First-principles data

Formula; Case; Functional; Remark; Core-level Fe 2p3/2 binding-energy shift (relative to Fe bonded to 10 C in gaseous FeCp2) [eV]
(101) face of alpha-cristobalite SiO2 carrying 4.9 hydroxyls per square nanometre as single silanols; "Fe atom (in FeHS; bonded to S, and to 2 O of the surface) of the adsorbed product of the step O-Fe(C5H5)* + H2S → O-Fe(SH)* + CpH (earlier: FeCp2 binds at O-H and loses Cp as CpH), coverage = 0.61/nm2"; HSE06 ΔSCF on r2SCAN+rVV10 geometries; "not checked against measurements; the product may have lower forms; less sure, as electrons probably drifted into a level that the hole pulls down; about the mean of a spin-split line; functionals disagree widely; less sure for a transition metal in a compound"; 2.81